compound, symmetry, system, theory, density of states within about 0.4 eV of the Fermi level [states/eV per atom]
tetragonal In3CuAu12, P4/mmm, "neutral Au monovacancy (site 2 of 5), simulation box of 32 atoms", BEEF-vdW, 0.331